First-principles data

crystal & space group & system & method & remark & result \\
\hline
elementary step Ir(CH$_{2}$CHCH$_{2}$)$_{2}$* + O* → Ir(CH$_{2}$CHCH$_{2}$)* + CH$_{2}$CH(CH$_{2}$)O* on Ir(211) & - & - & RPBE//rev-vdW-DF2 & only an estimate, as no saddle converged & activation energy relative to the separately adsorbed reactants 2.45 eV \\
the reaction CH2OH* → HCHO* + H* on Ni-terminated δ-Ni2Si(100) (axes b < a < c) & - & - & rev-vdW-DF2 & not checked against measurements & reaction energy E$_{rxn}$, non-interacting separate adsorbates -0.08 eV \\
clean (111) facet of Cu & - & reaction MoOCl4 → MoOCl3* + Cl*, 0.88 nm² cell & RPBE//r²SCAN+rVV10 & r2SCAN+rVV10 missed its lab check on barriers & E$_{a}$ from the adsorbed state 0.35 eV; apparent activation energy relative to the separated reactants 0.00 eV \\
the reaction Ta(CH3CH(CH2)CH3)Br4* → Ta(CH3C(CH2)CH3)Br4* + H* on Al-terminated Al3Ta(110) & - & - & harmonic transition-state theory on RPBE//rev-vdW-DF2 & the barrier may be too low, as DFT didn't follow the whole path & log10 of the forward rate constant in s⁻¹ at 200 °C -4.4; log10 of the forward rate constant in s⁻¹ at 300 °C -1.2; log10 of the forward rate constant in s⁻¹ at 400 °C 1.1; lg(k$_{rev}$/s⁻¹) at 300 °C, site-normalised, unit coverages 5.7 \\
the aqueous cleavage of the Si-Si bond of Si(BH3⁻)(SiH3)(OH)-SiH3 (a cluster model of silicon with boron) by OH⁻ & - & 3 further explicit waters, etchant at 1 mol/L, associative path & PBE0-D3(BJ)/SMD//B3LYP-D4 & this method missed its lab check; continuum solvation is poor at so high a charge & overall free-energy barrier ΔG‡ (25 °C, largest climb from the reactants or any earlier minimum) 80.9 kJ/mol; log10 of the Eyring rate constant per bond (s⁻¹) at 25 °C and 1 M etchant -1.4 \\
N_O point defect in Pca21-HfO$_{2}$, located at the 90° domain wall (head-to-tail configuration, wall plane (011)) & - & a twin that exchanges b and c, by the operation (a,c,b), charge -1, defect at (0.25, 0.75, 0.25) of the non-polar parent's cell, O site 3-fold in one domain and 4-fold in the other, one defect per 74 Å² of wall & LDA on r²SCAN+rVV10 geometries & not checked against measurements; the periodic cell distorts the wall's potential step; uncorrected for its images' field, which can attract the wall & defect energy offset between the two domains, magnitude 0.373 eV \\
Al1 Ir1 & Pm$\bar{3}$m, #221 & free-standing 1.06 nm thick (110) film, 5 atomic layers, with 7.9 O atoms/nm² adsorbed in an ordered layer on the top face & r2SCAN & - & Fermi-level DOS normalized per conductor atom 0.258 states/(eV atom) \\
gaseous MoCl3(NEtMe) & - & name: trichloro(ethylmethylamido)molybdenum & ωB97M-V//ωB97X-D3(BJ) & - & proportion of Mo 4d character in the vertically ionised molecular orbital 60 %; proportion of Cl 3p character in the vertically ionised molecular orbital 30 %; proportion of N 2p character in the vertically ionised molecular orbital 6 %; root-mean-square orbital radius r$_{rms}$ of the electron removed by vertical ionization 1.7 Å \\
θ-TaN & P$\bar{6}$m2, #187 & migration of the Mg$_{\mathrm{Ta}}$–V$_{\mathrm{Ta}}$ pair, path: the lowest for long-range travel within one plane & r2SCAN & not checked against measurements & migration energy 3.34 eV; pressure derivative of the migration barrier, dE_m/dP 0.2 Å3; strain derivative of the migration barrier for biaxial strain in the (001) plane (tensile positive) -32 meV/%; smallest signed change in migration barrier per unit tensile strain over all orientations, uniaxial stress along [100] -41 meV/%; upper limit over orientations of the slope of hopping barrier versus tensile strain, uniaxial loading along [100] 39 meV/% \\
bare amorphous HfO2 & - & recoil ejection of O from the surface, kick along the outward normal to the O atom, which has 2 O-Hf bonds to the surface and is outermost, 1.19 nm² cell at 0 K, one trajectory after a recoil of 10.46 eV & r²SCAN molecular dynamics & a learned potential made the glass & normal kinetic energy of the O atom at 63.8 fs 0.89 eV \\
electron-impact dissociative attachment of PdOBr gas forming PdO and Br⁻ & - & - & ωB97M-V//ωB97X-D3(BJ) & not checked against measurements & thermodynamic threshold energy at 0 K -0.97 eV \\
interstitial molecular O$_{2}$ in amorphous In-Ga-Zn-O with In:Ga:Zn of 1:3:2 & - & mean over sites beside voids & HISS & a learned potential made the glass; not checked against measurements, and a related check on crystals missed & effective correlation energy U_eff 0.20 eV \\
alpha-Ge & - & In$_{\mathrm{Ge}}$ defect, at the measured lattice, charge -1, atom: Ge with 3 Ge at 2.43 Å and 1 In at 2.55 Å, 2.6 Å from the defect & HSE06 ΔSCF on r²SCAN geometries & such values missed their lab check; one k-point can split like atoms by about 0.3 eV & Ge 2p BE shift vs. pristine crystal -0.62 eV \\
amorphous SiO2 with 4.1 OH per nm² & - & reaction O-H* + Hf(NMe2)4 → O-Hf(NMe2)3* + HNMe2 (Hf(NMe2)4 = tetrakis(dimethylamido)hafnium) at a full inhibitor layer of butanoic acid (bound by nPrCOOH + OH* → C4H7O2* + H2O; 3.4 per nm²), less one molecule per cell,, 1.45 nm² cell & rev-vdW-DF2//r²SCAN+rVV10 & not checked against measurements; one patch of a glass that a learned potential made; the slab has a lower form & E(adsorbed products) − E(separated reactants) -2.57 eV; ΔE$_{rxn}$ (separated reactants → separated products) -1.67 eV \\
Ta2N & P-3m1 & randomly placed N vacancies, 6.1 per 100 lattice sites, or 18% of the N sites, atoms at rest, averaged over directions & PBEsol + Kubo-Greenwood & not checked against measurements; a cell changed shape, which a film might not allow & residual electrical resistivity 79.2 μΩ·cm; residual resistivity per unit defect concentration 13 μΩ cm per % of sites \\
perovskite cell of 4 SrTiO$_{3}$ units with 3 of its strontium atoms replaced by barium & - & lowest arrangement found, stress-free, space group Pm, pseudocubic axes a ≤ b ≤ c & r²SCAN+rVV10 & not checked against measurements; a lower form of the perovskite cell exists; omits the quantum motion that keeps real SrTiO3 non-polar; includes local shifts around the defects & polar displacement parallel to a averaged over titanium sites 0.085 Å; b component of the average Ti polar displacement 0.096 Å; average Ti polar off-centering along c 0.096 Å \\